DFT results

| Formula | Space group | Case | Functional | Result |
|---|---|---|---|---|
| trigonal Al2 In3 N8 Sc3 | P3m1 | Co_{Al} defect (site 2 of 2), 1-in-4 replacement | r²SCAN | cell parameter a 6.875 Å; lattice constant c 5.370 Å; mean dopant–neighbour distance over the 4 closest atoms 1.956 Å; ΔV_atom/V_atom 0.364 % |
| tetragonal magnesium orthogermanate | I41/amd | Ni_{Mg} defect, 1-in-8 replacement | r²SCAN | cell parameter a 5.826 Å; lattice constant c 8.236 Å; mean dopant–neighbour distance over the 6 closest atoms 2.064 Å; ΔV_atom/V_atom -0.145 % |
| In2GaAlAs4 | P3m1 | Cd substituting for In (site 1 of 2), 1 in 8 | r²SCAN | cell parameter a 4.132 Å; lattice constant c 13.79 Å; mean dopant–neighbour distance over the 4 closest atoms 2.600 Å; ΔV_atom/V_atom -0.408 % |
| Be2HgZn3Te6 | Cm | Bi substituting for Te (site 6 of 6), 1 in 18 | r²SCAN | cell parameter a 15.98 Å; b 4.242 Å; lattice constant c 10.15 Å; mean dopant–neighbour distance over the 4 closest atoms 2.612 Å; ΔV_atom/V_atom 0.181 % |
| tetragonal Cu1 Rh2 Si1 | P4/mmm | - | r²SCAN | cell parameter a 2.876 Å; lattice constant c 6.094 Å |
| tetragonal Ca2 Ga2 Sr1 | P4/mbm | - | r²SCAN | cell parameter a 8.233 Å; lattice constant c 4.455 Å |
| monoclinic O6 Ti3 V1 | Pm | - | GGA-PBEsol | cell parameter a 4.859 Å; b 2.899 Å; lattice constant c 7.633 Å |
| monoclinic Al3 As8 In5 | Cm | Ge_{Al} defect (site 2 of 3), 1-in-6 replacement | r²SCAN | cell parameter a 27.54 Å; b 4.231 Å; lattice constant c 7.292 Å; mean dopant–neighbour distance over the 4 closest atoms 2.543 Å; ΔV_atom/V_atom 0.925 % |
| triclinic C3 Cu2 S3 | P-1 | - | r²SCAN | cell parameter a 3.885 Å; b 8.235 Å; lattice constant c 8.319 Å |
| rhombohedral C2 O6 Sr1 Zn1 | R-3 | S_{O} defect, x_S = 4.17% | HSE | cell parameter a 4.992 Å; lattice constant c 17.03 Å; ⟨d_NN⟩ at the dopant site 1.732 Å; ΔV_atom/V_atom 2.901 % |
| monoclinic Bi1 Cd9 Mg6 Se14 | Cm | - | r²SCAN | cell parameter a 14.39 Å; b 12.75 Å; lattice constant c 10.64 Å |
| Ga7P3As4 | Imm2 | - | r²SCAN | cell parameter a 3.943 Å; b 3.943 Å; lattice constant c 38.98 Å |
| rhombohedral Pt3 Zn2 | R-3m | - | r²SCAN | cell parameter a 2.829 Å; lattice constant c 31.66 Å; D_calc 16.25 g cm⁻³; average nearest-neighbour interatomic distance 2.599 Å; min. internuclear distance 2.587 Å |
| trigonal B6 Sc2 Ti1 | P-31m | Hf_{Sc} defect, 1-in-12 replacement | r²SCAN | cell parameter a 5.373 Å; lattice constant c 3.419 Å; mean dopant–neighbour distance over the 12 closest atoms 2.484 Å; ΔV_atom/V_atom -0.071 % |
| rhombohedral Au1 Co1 O2 | R-3m | - | r²SCAN | cell parameter a 2.883 Å; lattice constant c 18.25 Å; D_calc 10.91 g cm⁻³; average nearest-neighbour interatomic distance 1.960 Å; min. internuclear distance 1.915 Å |
| CaMnCl4 | - | Ga substituting for Mn in a sheet, 1 in 6 | r²SCAN | cell parameter a 3.893 Å; b 6.747 Å; thickness between the outermost atoms 2.877 Å; mean dopant–neighbour distance over the 6 closest atoms 2.628 Å; ΔA_atom/A_atom 0.443 % |